{"formula": "tetragonal ordered Zr₀.₂Ti₀.₈C", "sg": "I4/m", "case": "lattice parameters set to TaTi₄C₅ values", "xc": "SCAN", "mean density of states in a window of roughly ±0.2 eV centred on EF [states/eV per atom]": 0.127}